With r²SCAN, we obtain for ScSi2O6 (space group I4/mcm) (remark: the magnetic order is undecided) a largest atom-resolved magnetic moment of 0.40 μ_B, a magnetization of 0.13 T and a min(E<sub>non</sub>-FM) − E<sub>FM</sub> of 0.0 meV per magnetic atom.